DFT results

| Formula | Symmetry | System | Functional | Remark | Result |
|---|---|---|---|---|---|
| Ti2WMoC4 | C2/m, #12 | - | SevenNet-l3i5 (machine-learned potential) | without LO-TO splitting | highest-frequency Γ mode without LO–TO splitting 686 1/cm |
| Hf2PdP2 | P63/mmc | - | TASK | - | calculated electronic band gap 0.00 eV |
| delafossite CuGaO2 | R-3m, #166 | vanadium atom occupying a Ga lattice site, with 25% vanadium | GGA-PBEsol | - | spectral reflectance at 589 nm 22.15 %; real part of the complex refractive index at 589 nm 2.713; absorption index k at 589 nm 0.391; real part of the complex refractive index at 193 nm 1.781; absorption index k at 193 nm 1.104 |
| NbW3S3Se5 | Cm, #8 | neutral missing Se atom (v_Se) (site 5 of 5), 24-atom cell, chemical potentials of the pure elements | HSE06+D3(BJ) | doubtful: it includes the strain energy of another functional's geometry | formation energy 3.23 eV |
| Pd2B(001) | Pnnm, #58 | 4.7-Å-thick slab | r²SCAN | - | mean NN distance 2.050 angstrom; film thickness (nucleus to nucleus) 2.987 angstrom; shortest nearest-neighbor distance 2.032 angstrom |
| ZrNb4CrC6 | P2/m | - | HSE12s | not the ground state | electronic density of states near the Fermi level (within about 0.4 eV) 0.227 states/eV per atom; degree of spin polarisation around EF 3.62 %; maximum atom-resolved spin moment 2.748 μB |
| AgAu7Sn8Sb8 | P1 | - | GGA-PBEsol | doubtful | electronic density of states near the Fermi level (within about 0.4 eV) 0.324 states/eV per atom |
| Ti2C | I41/amd | Ta substituting for Ti, 1 in 16 | HSE | - | electronic density of states near the Fermi level (within about 0.4 eV) 0.286 states/eV per atom |